First-principles data

GaN/In0.0625Al0.6875Ga0.25N heterostructure (substrate: GaN(0001)) by HSE06 + SOC (remark: this method failed a lab check: barrier for holes) -> band offset VBM(GaN) − VBM(In0.0625Al0.6875Ga0.25N) 0.380 eV
Ca4PbTi3O12 (space group P2_1/c) by GGA-PBEsol -> net spin moment 0.0 μB per atom
GaP0.3125Sb0.6875/Ge heterostructure (substrate: In0.25Ga0.75As(110)) by HSE06 + SOC -> band offset VBM(GaP0.3125Sb0.6875) − VBM(Ge) -0.0486 eV, computed bandgap of GaP0.3125Sb0.6875 0.737 eV, computed bandgap of Ge 0.340 eV
Ni(001) on TaN-ended TaN(11−21) (ε-TaN structure) by r2SCAN+rVV10 -> work of separation 3.57 J/m2, W_ad (capped at 2γ_metal) 3.57 J/m2, contact angle (CA) 77.1 degrees, equilibrium interface separation d_eq 1.82 Å
MoTeS on HfSe2 by r2SCAN+rVV10 -> binding energy E_b 15.6 meV/Å², interface spacing 3.37 Å, interface dipole energy 0.0364 eV
I-42d CuAlSe2(101) on R3m MoS2(0001) by r2SCAN+rVV10 with HSE06 band edges -> band offset VBM(CuAlSe2) − VBM(MoS2) 0.180 eV, band offset CBM(CuAlSe2) − CBM(MoS2) 1.08 eV
V3P (space group I-4) by r²SCAN -> computed electronic band gap 0.0 eV
Fm-3m Rb2O(110) grown on I4/mmm Na2HgO2(110) by r2SCAN+rVV10 -> work of separation 0.455 J/m2, shortest nearest-neighbour distance across the interface 2.46 Å, interface dipole potential -0.995 eV